Sc6FeIn2 (P-62m, hexagonal) | r²SCAN | nearest neighbours (Sc–Fe) 2.63 Å | nearest neighbours (Sc–In) 3.07 Å
LaC2BrO6 (C2/c) | r²SCAN | field gradient Vzz (La) -14.6 ×10²¹ V/m² | field gradient's asymmetry (La) 0.30 | quadrupole coupling size (La) 72.7 MHz | highest NQR line (La) 15.4 MHz | field gradient Vzz (C) 2.67 ×10²¹ V/m² | field gradient's asymmetry (C) 0.39
TlAcBi2O6 (R3) | r2SCAN+SOC | r2SCAN gap with the coupling 2.26 eV
NiZr3S6 (R-3, rhombohedral) | r²SCAN | states at the Fermi level 0.34 per eV per atom